## orthorhombic TiAl [Pnma]
LDA results
calculated bandgap: 0.0 eV
measured: TiAl (phase not stated): band gap 0 eV (metallic, no gap)

## monoclinic ScTeSe [Cm]
HSE results
calculated bandgap: 0.0 eV

## trigonal LaAu₂AgZn₂ [P3̄m1], same cell size and shape as SrAu₂AgZn₂
HSE results
calculated bandgap: 0.0 eV

## tetragonal Pd₅Cd [P4/mmm]
r²SCAN results
calculated bandgap: 0.0 eV

## cubic Sr₂RuH₆ [Fm3̄m], biaxial ε_∥ = +1%, (001) plane
DD-r2SCANH results
calculated bandgap: 4.7 eV

## triclinic CaCd₂Al₂Se₆ [P1], same cell size and shape as CaMg₂Al₂Se₆
DD-r2SCANH results
calculated bandgap: 3.3 eV

## 21R-SiC [R3m], ε_[11̄00] = +1.2%, uniaxial
DSH results
calculated bandgap: 2.9 eV
measured: unstrained SiC (21R, R3m): band gap 2.86 eV (4.2 K, indirect, exciton gap (exciton binding energy not added))

## monoclinic Ba₃In₂As₃P [C2], under 2 GPa
HISS results
calculated bandgap: 1.8 eV

## monoclinic Cd₃SSe₂ [C2/m]
HSE results
calculated bandgap: 0.6 eV

## Ag2C [Fm-3m]
HISS results
calculated bandgap: 0.0 eV

## LaRu2Ge2N [Fmmm]
LDA results
calculated bandgap: 0.0 eV

## orthorhombic YNi₃Al₂ [Cmmm], same cell size and shape as YNi₃Ga₂
HSE results
calculated bandgap: 0.0 eV